transition-state theory on HSE06-D3(BJ)//r2SCAN+rVV10 run on amorphous Al₂O₃ with 7.2×10¹⁴ OH/cm², reaction O-[C8H11O2Si]* + MoCl5 → O-MoCl4* + [C8H11O2Si]Cl at a full inhibitor layer of trimethoxy(phenyl)silane (bound by SiPh(OMe)3 + H* → SiC8H11O2* + CH4O; 1.8 per nm²), in-plane cell area 1.11 nm², pressure of the gas 10 Pa (remark: not checked against measurements; an unconfirmed saddle; one patch of a glass that a learned potential made; the slab has a lower form; with estimated vibrations) finished: Arrhenius activation energy at 400 °C, relative to the adsorbed state = 0.96 eV, decadic logarithm of the rate coefficient in s⁻¹ for reaction out of the adsorbed state at 400 °C = 6.2, log10 of the probability of reaction per gas-surface collision at 400 °C = -4.8
transition-state theory on r2SCAN+rVV10 run on clean W(110), reaction MoCl5 → MoCl4* + Cl* at a full inhibitor layer of aniline (bound by aniline → C6H6N* + ½ H2; 2.7 per nm²), in-plane cell area 1.48 nm², pressure of the gas 10 Pa (remark: not checked against measurements; from a constrained structure, not a true saddle; the inhibitors move aside, over an unknown barrier; with estimated vibrations) finished: Arrhenius activation energy at 400 °C, relative to the adsorbed state = 0.14 eV, log10(ν / s⁻¹) of the reaction out of the adsorbed state at 400 °C = 13.2, decadic logarithm of the rate coefficient in s⁻¹ for reaction out of the adsorbed state at 400 °C = 12.1, log10(forward TOF / s⁻¹) at 400 °C, without the back reaction = 4.1
transition-state theory on rev-vdW-DF2//r2SCAN+rVV10 run on clean Ru(0001), reaction C6H9* + H2 → BuCCH + H* at a full inhibitor layer of 1-hexyne (bound by BuCCH → C6H9* + ½ H2; 6.3 per nm²), in-plane cell area 1.57 nm², pressure of the gas 10 Pa (remark: r2SCAN+rVV10 missed its lab check on layers' densities and losses; a higher saddle may lie on the way; a lower path may exist) finished: Arrhenius activation energy at 250 °C, relative to the adsorbed state = 1.35 eV, decadic logarithm of the rate coefficient in s⁻¹ for reaction out of the adsorbed state at 250 °C = -3.3, common logarithm of the rate coefficient for the reverse process (per second) at 250 °C = -0.4, log10 of the probability of reaction per gas-surface collision at 250 °C = -15.3
transition-state theory on r2SCAN+rVV10 run on aminated monoclinic HfO2(001), with 3.8 bridging NH2 and 3.8 bridging OH per nm², reaction [C4H9S]* + HfCl4 → Cl* + [C4H9S]HfCl3 at a full inhibitor layer of butanethiol (bound by BuSH + NH2* → C4H9S* + NH3; 3.8 per nm²), 1.06 nm² cell, gas at 10 Pa (remark: not checked against measurements; from a constrained structure, not a true saddle; the constraint may raise the top; the slab has a lower form; with estimated vibrations) finished: log10(ν / s⁻¹) of the reaction out of the adsorbed state at 250 °C = 11.8, decadic logarithm of the rate coefficient in s⁻¹ for reaction out of the adsorbed state at 250 °C = 2.1
optB88-vdW//r2SCAN+rVV10 run on amorphous SiO₂ with 4.1×10¹⁴ OH/cm², reaction Mo(MeCp)(CO)2(NO) → Mo(MeCp)(CO)(NO)* + CO (Mo(MeCp)(CO)2(NO) = dicarbonyl(methylcyclopentadienyl)(nitrosyl)molybdenum) at a full inhibitor layer of (dimethylamino)trimethylsilane (bound by SiMe3(NMe2) + H* → SiC3H9* + C2H7N; 2.8 per nm²), less one molecule per cell,, A = 1.45 nm² per cell (remark: not checked against measurements; an unconfirmed saddle; one patch of a glass that a learned potential made; the slab has a lower form) finished: transition-state energy referenced to the reactants at infinite separation = 0.79 eV, activation barrier from the adsorbed state = 1.75 eV, increase in TS energy caused by the inhibitor, relative to the uninhibited surface, each at its best site = 0.11 eV
transition-state theory on optB88-vdW//r2SCAN+rVV10 run on clean Cu(111), HfCl4 adsorbed on a full inhibitor layer of phenylphosphonic acid (bound by PhPO3H2 → PC6H6O3* + ½ H2; 4.7 per nm²), less one molecule per cell,, in-plane cell area 1.48 nm², pressure of the gas 10 Pa (remark: not checked against measurements; it binds more strongly between the inhibitors; with estimated vibrations) finished: log10(equilibrium coverage) of the molecularly adsorbed species at 250 °C, as a fraction of sites and with reactions neglected = -6.5
transition-state theory on rev-vdW-DF2//r2SCAN+rVV10 run on clean Mo(110), MoF6 adsorbed on a full inhibitor layer of butylphosphonic acid (bound by BuPO3H2 → PC4H10O3* + ½ H2; 5.9 per nm²), less one molecule per cell,, in-plane cell area 1.54 nm², pressure of the gas 10 Pa (remark: not checked against measurements; each molecule is taken to wait as the bound ion; the adsorbed precursor is ionized, so this holds only at about one per cell; the reference layer relaxed to a lower form; with estimated vibrations) finished: log10(equilibrium coverage) of the molecularly adsorbed species at 400 °C, as a fraction of sites and with reactions neglected = -0.1
transition-state theory on HSE06-D3(BJ)//r2SCAN+rVV10 run on Si(100)-(2×1), with one H on each dimer atom, carrying the product of Si-H* + Ru(cymene)(chd) → Si-Ru(cymene)(chd·H)*, H2 adsorbed, A = 1.18 nm² per cell (remark: not checked against measurements; the precursor's own reaction is doubtful) finished: molecular desorption activation energy from the local Arrhenius slope at 250 °C = 0.00 eV, 150 °C rate constant for desorption as the intact molecule, as log10(k/s⁻¹) = 11.9, 250 °C rate constant for desorption as the intact molecule, as log10(k/s⁻¹) = 11.9, 350 °C rate constant for desorption as the intact molecule, as log10(k/s⁻¹) = 11.9, 450 °C rate constant for desorption as the intact molecule, as log10(k/s⁻¹) = 11.9
transition-state theory on optB88-vdW//r2SCAN+rVV10 run on amorphous RuO₂ film on Ru(0001) bearing 3.8 OH/nm² (model of the native oxide on Ru), reaction Mo(NMe2)4 → C8H23MoN4* + H* (by C-H scission; Mo(NMe2)4 = tetrakis(dimethylamido)molybdenum), in-plane cell area 1.57 nm², pressure of the gas 10 Pa (remark: r2SCAN+rVV10 missed its lab check on sticking probabilities; a structure isn't fully relaxed; includes a change of the surface's moments; includes a rearrangement of the surface; its electronic state is in doubt; one patch of a glass that a learned potential made; the product can fall back, so it assumes a further step that takes 1 s; with estimated vibrations) finished: base-10 logarithm of the per-site net rate in s⁻¹ at 150 °C, assuming no competing reactions = -4.7, base-10 logarithm of the per-site net rate in s⁻¹ at 250 °C, assuming no competing reactions = -3.8, base-10 logarithm of the per-site net rate in s⁻¹ at 350 °C, assuming no competing reactions = -3.2, base-10 logarithm of the per-site net rate in s⁻¹ at 450 °C, assuming no competing reactions = -2.7
transition-state theory on r2SCAN+rVV10 run on native cobalt oxide, modelled as wurtzite CoO(0001) with 5.7 bridging OH/nm², reaction O-H* + MoO2Cl2 → O-MoO2Cl* + HCl at a full inhibitor layer of acetylacetone (enol) (bound by Hacac + OH* → C5H7O2* + H2O; 2.8 per nm²), in-plane cell area 1.40 nm², pressure of the gas 10 Pa (remark: not checked against measurements; from a constrained structure, not a true saddle; the top may be a constrained point on the way into the layer; the true top may be higher; with estimated vibrations) finished: Arrhenius activation energy at 400 °C, relative to the adsorbed state = 1.74 eV, decadic logarithm of the rate coefficient in s⁻¹ for reaction out of the adsorbed state at 400 °C = -0.6, log10 of the probability of reaction per gas-surface collision at 400 °C = -0.2
optB88-vdW//r2SCAN+rVV10 run on clean TiN (100) facet, reaction MoCl5 → MoCl4* + Cl* at a full inhibitor layer of iodoethane (bound by EtI → C2H5* + I*; 1.7 per nm²), A = 1.78 nm² per cell (remark: not checked against measurements; its electronic state is in doubt; the inhibitors move aside, over an unknown barrier) finished: transition-state energy referenced to the reactants at infinite separation = -4.09 eV, activation barrier from the adsorbed state = 0.89 eV, increase in TS energy caused by the inhibitor, relative to the uninhibited surface, each at its best site = 0.98 eV, E(adsorbed products) − E(separated reactants) = -4.81 eV
ωB97M-V//r2SCAN+rVV10 run on β-Si3N4(0001) with 6.0 OH and 6.0 NH per nm², carrying the product of O-H* + Mo(NtBu)2(NMe2)2 → O-Mo(NtBu)2(NMe2)* + HNMe2, H2 adsorbed, A = 1.50 nm² per cell (remark: not checked against measurements; the precursor's own reaction is doubtful; the slab has a lower form) finished: adsorption energy of the intact molecule, negative when bound = -0.09 eV
transition-state theory on HSE06-D3(BJ)//r2SCAN+rVV10 run on amorphous Si2N2O with 1.7 NH2, 3.4 OH and 3.4 NH per nm², reaction O-H* + Hf(MeCp)2Me(OMe) → O-Hf(MeCp)2(OMe)* + CH4 (Hf(MeCp)2Me(OMe) = methoxo(methyl)bis(methylcyclopentadienyl)hafnium), 1.18 nm² cell, gas at 10 Pa (remark: r2SCAN+rVV10 missed its lab check on sticking probabilities; its edge-sharing tetrahedra may be unusually reactive; one patch of a glass that a learned potential made; the slab has a lower form; with estimated vibrations) finished: decadic logarithm of the rate coefficient in s⁻¹ for reaction out of the adsorbed state at 250 °C = 1.8